| Compound | Space group | Case | Method | Remark | d_min(As–Se), q = +3 [Å] |
|---|---|---|---|---|---|
| MgZn7Se8 | F-43m | interstitial As, an ordered alloy | DD-RSH-CAM | the guest may have taken a host atom's site | 2.38 |